Computed values

According to DFT (r2SCAN), the (110) surface of LiAlTe2 (I-42d) has a surface energy of 0.39 J/m2. According to DFT (r2SCAN), the Ti₅Sn₂(112) surface (C2/m) has a surface energy of 1.38 J/m2. At the DFT (r2SCAN) level, the Y₁₀Ge₃Bi₃(101̄2) surface (P6̄2m) shows a surface energy of 0.96 J/m2. According to DFT (r2SCAN), the Y₂NiP₂(101̄2) surface (P6₃/mmc) (no spin) has a surface energy of 1.43 J/m2. At the r2SCAN+rVV10 level, the (001) surface of Sc2OI3 (C2/m) shows a surface energy of 0.13 J/m2. At the DFT (r2SCAN) level, the Ni₂Ga(112̄1) surface (P6₃/mmc) (no spin) shows a surface energy of 2.03 J/m2. At the DFT (r2SCAN) level, the Mn₆FeRh(310) surface (P4/mmm) shows a surface energy of 2.10 J/m2. At the r2SCAN+rVV10 level, the AgZn₂AlSe₄(101) surface (I4̄2m) shows a surface energy of 0.59 J/m2. At the r2SCAN+rVV10 level, a (311)-oriented surface of galena (lead(II) sulfide) (Fm3̄m) shows a surface energy of 0.48 J/m2. At the DFT (r2SCAN) level, the BaLu₂O₄(110) surface (Cmcm) shows a surface energy of 1.03 J/m2. At the DFT (r2SCAN) level, the CaNiIn₄(150) surface (Cmcm) (no spin) shows a surface energy of 0.81 J/m2. According to r2SCAN+rVV10, the (110) surface of Sr2AlSbO6 (I4/m) has a surface energy of 1.62 J/m2. At the r2SCAN+rVV10 level, a (100)-oriented surface of lithium orthoantimonate (Li₃SbO₄) (P2/c) shows a surface energy of 0.97 J/m2. According to DFT (r2SCAN), the MnP-type nickel germanide(001) surface (no spin) has a surface energy of 1.46 J/m2. According to DFT (r2SCAN), the YMoC₂(101) surface (Pnma) has a surface energy of 1.64 J/m2. According to DFT (r2SCAN), the Ta₆Nb₅Rh(001) surface (Immm) has a surface energy of 2.44 J/m2.